Simulation summary

Crystal  Case  Method  Remark  Result
α-cristobalite SiO2(101) with 4.9 single silanols per nm²  Si atom (bonded to 2 H, and to O of the surface) of intact adsorbed SiH2, coverage 0.61 per nm²  HSE06 ΔSCF on r²SCAN+rVV10 geometries  not checked against measurements; at best metastable, as a reacted form is lower  core-level Si 2p3/2 binding-energy shift (relative to Si bonded to 2 H in gaseous SiH2) -2.20 eV
clean α-Al2O3(0001) surface  Si atom (in H5Si2; bonded to 2 H and Si, and to O of the surface) of reacted Si2H6 (split into H5Si2 (on O) and H (on Al)), adsorption density 0.73 nm⁻²  PBEsol ΔSCF on r²SCAN+rVV10 geometries  not checked against measurements; other products may be lower  core-level Si 2p3/2 binding-energy shift (relative to Si bonded to 3 H and Si in gaseous Si2H6) 0.27 eV